DFT results

- MgCd2Se3 in P1, N substituting for Se (site 1 of 6), 1 in 12: HSE (remark: doubtful: it includes the strain energy of another functional's geometry) ΔE_sub 4.4 eV
- monoclinic Cu4Ni3 in C2/m, monoclinic, (100) face, slab thickness = 12.3 Å: MEAM (force field) surface energy per unit area 1.5 J m-2
- tetragonal Cu2Pt3 in P4/m, tetragonal, Cu_Pt^{0} defect (next to 4 Cu and 8 Pt), simulation box of 30 atoms: TM density of electronic states g(E) within roughly 0.4 eV on either side of the Fermi level 0.952 states/eV per atom
- orthorhombic Co5FeMn6 in Immm, orthorhombic: MEAM (force field) V/N 11 Å³/atom
- orthorhombic Ag2TeS2Se in Cmc21, orthorhombic, (010) face, slab thickness = 8.4 Å: optB88-vdW calculated smallest direct gap 1.502 eV
- In4Ga3P2As5 in R3m, neutral In vacancy (site 2 of 4), 42-atom cell, from the pure elements: PET-OMat-S (machine-learned potential) formation energy E_f 2.7 eV
- Nb2Co3Ag in Ama2, (010) surface, 8.3 Å film: GGA-PBEsol surface energy per unit area 2.3 J m-2
- orthorhombic Ni4Co2PdPt5 in Imm2, orthorhombic: EAM (force field) V/N 13 Å³/atom
- monoclinic In9Mg2Sr3 in C2/m, monoclinic, Ag_In defect (8-fold site), 1 out of 18: GGA-PBEsol ΔE_sub -0.1 eV
- tetragonal Al4Ga3ZnSr2 in P-4m2, tetragonal, Hg_Ga defect (4-fold site), 1 out of 12: r²SCAN density of electronic states g(E) within roughly 0.4 eV on either side of the Fermi level 0.242 states/eV per atom
- Pt3Cu5 in R-3m, neutral Pt-on-Cu antisite (site 2 of 3), 32-atom cell, Cu-rich: GGA-PBEsol formation energy E_f 0.0 eV
- monoclinic NbSe2Br2 in C2/m, monoclinic, isolated sheet, 2 layers thick: HISS+SOC E_vac − E_VBM 6.2 eV
- Sr3Sn5 in Cmcm, Ga substituting for Sn (11-fold site), 1 in 20: PET-OMAD-S (machine-learned potential) ΔE_sub 0.2 eV
- monoclinic Mo2TaSi6 in C2/m, monoclinic: HSE calculated E_gap 0.0 eV
- tetragonal Si6C5Ge in P-4m2, tetragonal, Va_C^{0} defect (site 3 of 3), simulation box of 48 atoms: rSCAN (remark: doubtful: the cell's symmetry or starting geometry may have kept it from a lower structure) density of electronic states g(E) within roughly 0.4 eV on either side of the Fermi level 0.150 states/eV per atom
- tetragonal In4NAs3 in P-4m2, tetragonal, Va_In^{0} defect (next to 4 As), relative to the pure elements, supercell of 32 atoms: r²SCAN+rVV10 (remark: doubtful: it includes the strain energy of another functional's geometry) formation energy E_f 3.4 eV
- monoclinic SnPb4Se5 in C2/m, monoclinic, (100) face, slab thickness = 12.4 Å: MACE-MPA-0 (machine-learned potential) surface energy per unit area 0.3 J m-2
- La3YIn4 in P4/mmm, Cd substituting for In (8-fold site), 1 in 16: vdW-DF2 density of electronic states g(E) within roughly 0.4 eV on either side of the Fermi level 0.829 states/eV per atom
- tetragonal Mo4Ta in I4/mmm, tetragonal, Nb_Mo defect (8-fold site), 1 out of 20: BEEF-vdW (remark: doubtful: it includes the strain energy of another functional's geometry) ΔE_sub -0.3 eV
- monoclinic GaZn2Ti3 in C2/m, monoclinic, Cd_Ga defect, 1 out of 6: LDA density of electronic states g(E) within roughly 0.4 eV on either side of the Fermi level 0.939 states/eV per atom
- LaYbO3 in Pnma, (100) surface, 12.0 Å film: r²SCAN work function Φ 4.7 eV
- tetragonal CoFe7 in I4/mmm, tetragonal, (100) face, slab thickness = 7.9 Å: r²SCAN density of electronic states g(E) within roughly 0.2 eV on either side of the Fermi level 0.750 states/eV per atom, spin polarization near the Fermi level -71.50 %, maximum site-projected spin moment 3.014 μ_B
- orthorhombic Ni2Ru2W in Fmm2, orthorhombic: r²SCAN ΘD (elastic) 410.9 K
- tetragonal Al2Co2RhIrTi2 in P-4m2, tetragonal, Hf_Ti defect, 1 out of 8: PBEsol+DMFT largest paramagnetic-state d-shell local moment at long times 0.666 μ_B, largest instantaneous d-shell magnetic moment 1.550 μ_B
- rhombohedral Al4Cu in R-3m, rhombohedral: EAM (force field) V/N 15 Å³/atom
- tetragonal NiCo3Mn4 in I4/mmm, tetragonal, (100) face, slab thickness = 8.0 Å: MEAM (force field) surface energy per unit area 1.3 J m-2
- K2TiF5 in Immm: N12 net magnetization 0.1 μB per atom
- hexagonal GeC in P-6m2, hexagonal, (11-20) face, slab thickness = 8.0 Å: GGA-PBEsol surface energy per unit area 1.9 J m-2
- trigonal Ga3NiCo2 in P-3m1, trigonal, (10-10) face, slab thickness = 10.5 Å: r²SCAN density of electronic states g(E) within roughly 0.2 eV on either side of the Fermi level 0.460 states/eV per atom, spin polarization near the Fermi level -1.53 %, maximum site-projected spin moment 1.438 μ_B
- trigonal Sn2FeNb6 in P31m, trigonal, Ga_Sn defect, 1 out of 6: GGA-PBEsol density of electronic states g(E) within roughly 0.4 eV on either side of the Fermi level 0.782 states/eV per atom
- trigonal Ti2CeO6 in P-31m, trigonal, (10-11) face, slab thickness = 13.0 Å: HSE ⟨dNN⟩ 1.907 angstrom, slab thickness d between the centres of the outermost atoms 12.05 angstrom, shortest interatomic contact 1.777 angstrom
- tetragonal Zn2Ag2La in I4/mmm, tetragonal: r²SCAN+SOC formation energy from the elements -0.3 eV per atom